Calculated properties

antipolar o-Hf$_{0.5}$Zr$_{0.5}$O$_{2}$ (Pbca) with 6.25% Er cation substitution compensated by 1.56% vacancies on the O sublattice, film constrained in plane to the (111) net of the polar phase, biaxially strained by -2%, own lowest-energy orientation, alloy modeled by one Hf$_{15}$Zr$_{15}$Er$_{2}$O$_{63}$ SQS
functional: r²SCAN+rVV10
Q$_{Bader}$(Er), mean: 2.19 e
Q$_{Bader}$(Hf), mean: 2.72 e
Q$_{Bader}$(Zr), mean: 2.68 e
Q$_{Bader}$(O), mean: -1.36 e